First-principles data

NaInTe2 (P-4m2, #115) was studied in PET-MAD-S 1.6 (machine-learned potential), where its B0 equals 25 GPa. AgTaCl6 (R-3, #148) (+0.75% biaxial strain in the (0001) plane) was studied in PET-OMAD-S+D3(BJ) (machine-learned potential), where its strain energy equals 0.384 meV per atom and its mean in-plane stress (negative in compression) equals 0.352 GPa.